Q: What does optB86b-vdW on r2SCAN geometries give for Rh_i diffusion in ruthenium monosilicide (Pm-3m) (remark: not checked against measurements)?
A: The barrier to long-range 3D migration is 0.51 eV and the solution energy at the highest saddle point, relative to bulk Rh is 7.02 eV.

Task: estimate the optB86b-vdW on r2SCAN geometries result for gold diffusion via vacancies in Al3 Ru2 (I4/mmm) (substitutional on the Ru site, paired with V_Ru) (remark: not checked against measurements; an upper bound; activation energies built on it missed their lab check).
Answer: Em in the (001) plane 3.29 eV, Em (3D), upper bound 6.49 eV and highest saddle-point energy for solute jumps, relative to the most stable solute–vacancy pair 2.35 eV